Q: What does r2SCAN+rVV10 give for the reaction O-H* + Si3H8 → O-SiH(SiH3)2* + H2 on amorphous HfO2 with 6.7×10¹⁴ OH/cm² (simulation cell cross-section 1.19 nm²) (remark: this method missed its lab check on barriers; one patch of a glass that a learned potential made)?
A: The activation barrier from the adsorbed state is 1.02 eV and the ETS − E(separated reactants) is 0.25 eV.

Task: estimate the transition-state theory on r2SCAN+rVV10 result for the reaction C2H5O* → C2H4 + O* + H* at a full inhibitor layer of ethanol (bound by EtOH → C2H5O* + ½ H2; 6.7 per nm²) on bare TiN(100) (1.78 nm² cell) (remark: this method missed its lab check on layers' densities and losses; with estimated vibrations).
Answer: Ea(forward, 250 °C) in the Arrhenius rate law 2.07 eV, log₁₀(Af/s⁻¹) at 250 °C 12.9, common logarithm of the forward-reaction rate coefficient in s⁻¹ at 250 °C -7.0, log10 of the backward rate constant (s⁻¹) at 250 °C 8.2, Arrhenius activation energy of the gaseous product's desorption step, 250 °C 0.38 eV and log10 of the frequency factor for desorption of the gaseous product in s⁻¹ at 250 °C 16.2

Task: estimate the transition-state theory on rev-vdW-DF2//r2SCAN+rVV10 result for the reaction [C4H9S]* + HfCp2Cl2 → Cl* + [C4H9S]Hf(C5H5)2Cl (HfCp2Cl2 = dichlorobis(cyclopentadienyl)hafnium) at a full inhibitor layer of butanethiol (bound by BuSH → C4H9S* + ½ H2; 6.1 per nm²) on bare (110) face of tungsten (1.48 nm² supercell, gas pressure 10 Pa) (remark: not checked against measurements; an inhibitor lifts off the surface, over an unknown barrier; from a constrained structure, not a true saddle; the final products' energy is unknown; with estimated vibrations).
Answer: log₁₀ of the net reaction rate per surface site (s⁻¹) at 150 °C, side reactions ignored -72.5, log₁₀ of the net reaction rate per surface site (s⁻¹) at 250 °C, side reactions ignored -59.0 and log₁₀ of the net reaction rate per surface site (s⁻¹) at 350 °C, side reactions ignored -49.8

Q: What does transition-state theory on rev-vdW-DF2//r2SCAN+rVV10 give for the reaction Hf(OtBu)4 → Hf(OtBu)3* + OtBu* (Hf(OtBu)4 = tetrakis(tert-butoxo)hafnium) on (2×2) oxygen-covered Ru(0001) surface (¼ ML in threefold hcp sites) (1.76 nm² supercell, gas pressure 10 Pa) (remark: this method missed its lab check on sticking probabilities; includes a rearrangement of the surface; the saddle covers only part of the step; the saddle may be that of another motion)?
A: The Arrhenius activation energy at 250 °C, relative to the adsorbed state is 0.30 eV, the log10 of the rate constant from the adsorbed state in s⁻¹ at 250 °C is 10.8 and the base-10 logarithm of the per-site forward rate in s⁻¹ at 250 °C, assuming no reverse reaction is 4.0.